DFT results

We ran DFT (LDA) on Zn3Cs2N2Se (P6/mmm) and found that its lowest zone-centre optic mode frequency (negative when imaginary) is -47.90 cm-1.
We ran DFT-PBE on beta-Sn (I4_1/amd) (-0.8% uniaxial deformation along [110]) and found that its lowest zone-centre optic mode frequency (negative when imaginary) is 43.55 cm-1.